compound; space group; theory; result
rock-salt BaTe; Fm-3m; r²SCAN+rVV10; "mean on site force constant (Ba) 59 N/m; mean on site force constant (Te) 55 N/m"
AgCo₅S₈; F4̄3m, cubic; DFT-r2SCAN; "mean on site force constant (Ag) 115 N/m; mean on site force constant (Co) 201 N/m; mean on site force constant (S) 176 N/m"
NiPd₃Si₄; P2₁/m, monoclinic; DFT-r2SCAN; "mean on site force constant (Ni) 130 N/m; mean on site force constant (Pd) 155 N/m; mean on site force constant (Si) 142 N/m"
cubic Ag₂MoO₄; -; DFT-r2SCAN; "mean on site force constant (Ag) 45 N/m; mean on site force constant (Mo) 883 N/m; mean on site force constant (O) 213 N/m"
SrTa4O11; P6322; DFT-r2SCAN; "mean on site force constant (Sr) 133 N/m; mean on site force constant (Ta) 486 N/m; mean on site force constant (O) 241 N/m"
Sc₃P; Pnma, orthorhombic; DFT-r2SCAN; "mean on site force constant (Sc) 103 N/m; mean on site force constant (P) 125 N/m"
Dy₆FeTe₂; P6̄2m, hexagonal; r²SCAN+rVV10; "mean on site force constant (Dy) 85 N/m; mean on site force constant (Fe) 80 N/m; mean on site force constant (Te) 90 N/m"
Na₂LuMoO₄(PO₄); Ibca, orthorhombic; DFT-r2SCAN; "mean on site force constant (Na) 37 N/m; mean on site force constant (Lu) 257 N/m; mean on site force constant (Mo) 982 N/m; mean on site force constant (P) 1040 N/m; mean on site force constant (O) 300 N/m"
LiSbO₃; Pnna, orthorhombic; DFT-r2SCAN; "mean on site force constant (Li) 54 N/m; mean on site force constant (Sb) 599 N/m; mean on site force constant (O) 242 N/m"
Bi₃Al₅S₁₂; Ia3̄d, cubic; DFT-r2SCAN; "mean on site force constant (Bi) 68 N/m; mean on site force constant (Al) 168 N/m; mean on site force constant (S) 130 N/m"
Bi4MgO9; P2/c; DFT-r2SCAN; "mean on site force constant (Bi) 318 N/m; mean on site force constant (Mg) 103 N/m; mean on site force constant (O) 163 N/m"
SnSbBS₄; P2₁, monoclinic; r²SCAN+rVV10; "mean on site force constant (Sn) 75 N/m; mean on site force constant (Sb) 141 N/m; mean on site force constant (B) 317 N/m; mean on site force constant (S) 156 N/m"
ScInTe3; Cmc21; r²SCAN+rVV10; "mean on site force constant (Sc) 90 N/m; mean on site force constant (In) 116 N/m; mean on site force constant (Te) 91 N/m"
RbZn(HSeO₃)₂Cl; P2/c, monoclinic; DFT-r2SCAN; "mean on site force constant (Rb) 34 N/m; mean on site force constant (Zn) 138 N/m; mean on site force constant (H) 218 N/m; mean on site force constant (Se) 553 N/m; mean on site force constant (Cl) 51 N/m; mean on site force constant (O) 279 N/m"
Y₂MnSe₄; Fd3̄m, cubic; r²SCAN+rVV10; "mean on site force constant (Y) 128 N/m; mean on site force constant (Mn) 84 N/m; mean on site force constant (Se) 99 N/m"
NiPtF₆; R3̄, rhombohedral; r²SCAN+U; "mean on site force constant (Ni) 219 N/m; mean on site force constant (Pt) 828 N/m; mean on site force constant (F) 170 N/m"
TiCl3; C2/c; r²SCAN+U+rVV10; "mean on site force constant (Ti) 185 N/m; mean on site force constant (Cl) 90 N/m"
Ca₁₁(CN₂)₂N₆; P4₂/mnm, tetragonal; DFT-r2SCAN; "mean on site force constant (Ca) 124 N/m; mean on site force constant (C) 837 N/m; mean on site force constant (N) 259 N/m"
Mn₃In₂F₈; C2/m, monoclinic; r²SCAN+U+rVV10; "mean on site force constant (Mn) 172 N/m; mean on site force constant (In) 51 N/m; mean on site force constant (F) 78 N/m"
CaGa₂As₂O₇; R32, rhombohedral; DFT-r2SCAN; "mean on site force constant (Ca) 95 N/m; mean on site force constant (Ga) 389 N/m; mean on site force constant (As) 407 N/m; mean on site force constant (O) 244 N/m"
CrTeS; P3m1, trigonal; r²SCAN+rVV10; "mean on site force constant (Cr) 150 N/m; mean on site force constant (Te) 72 N/m; mean on site force constant (S) 136 N/m"
Sr₂Co(BO₃)₂; C2/m, monoclinic; r²SCAN+U; "mean on site force constant (Sr) 121 N/m; mean on site force constant (Co) 164 N/m; mean on site force constant (B) 606 N/m; mean on site force constant (O) 294 N/m"
Sr₂TiO(PO₄)₂; Cc, monoclinic; DFT-r2SCAN; "mean on site force constant (Sr) 103 N/m; mean on site force constant (Ti) 369 N/m; mean on site force constant (P) 992 N/m; mean on site force constant (O) 317 N/m"
ZnPdF₆; R3̄, rhombohedral; DFT-r2SCAN; "mean on site force constant (Zn) 165 N/m; mean on site force constant (Pd) 753 N/m; mean on site force constant (F) 151 N/m"
Ni₄Pt; I4/m, tetragonal; DFT-r2SCAN; "mean on site force constant (Ni) 145 N/m; mean on site force constant (Pt) 224 N/m"
Gd2Hf2O5S2; I4/mmm; DFT-r2SCAN; "mean on site force constant (Gd) 150 N/m; mean on site force constant (Hf) 434 N/m; mean on site force constant (O) 210 N/m; mean on site force constant (S) 113 N/m"
HfVO₄; C2/m, monoclinic; r²SCAN+U; "mean on site force constant (Hf) 410 N/m; mean on site force constant (V) 427 N/m; mean on site force constant (O) 233 N/m"
CdSiAsP; Cc, monoclinic; DFT-r2SCAN; "mean on site force constant (Cd) 93 N/m; mean on site force constant (Si) 218 N/m; mean on site force constant (As) 173 N/m; mean on site force constant (P) 186 N/m"
NbSbO5; C2/c; DFT-r2SCAN; "mean on site force constant (Nb) 471 N/m; mean on site force constant (Sb) 601 N/m; mean on site force constant (O) 253 N/m"
MnSc₂SnO₆; R3, rhombohedral; r²SCAN+U; "mean on site force constant (Mn) 133 N/m; mean on site force constant (Sc) 247 N/m; mean on site force constant (Sn) 413 N/m; mean on site force constant (O) 190 N/m"
ordered Cd₀.₂₅Zn₀.₇₅S; P4̄3m, cubic; DFT-r2SCAN; "mean on site force constant (Cd) 113 N/m; mean on site force constant (Zn) 103 N/m; mean on site force constant (S) 147 N/m"
CuAlTe₂; Pm, monoclinic; r²SCAN+rVV10; "mean on site force constant (Cu) 46 N/m; mean on site force constant (Al) 123 N/m; mean on site force constant (Te) 109 N/m"